Calculated properties

PtIr2Al6 [Pmmm], -0.5% biaxial strain in the (001) plane by DFT-PBEsol => maximum distance from Pt to its first-shell neighbors 2.791 Å, strain along the (001) plane normal 0.241 %
ordered W0.5Mo0.5N [#164] by DFT-PBEsol => density of states within about 0.4 eV of the Fermi energy 0.460 states/eV per atom, energy difference ΔE with respect to the P-6m2 arrangement having 12% dissimilar-atom pairs -2.599 meV per atom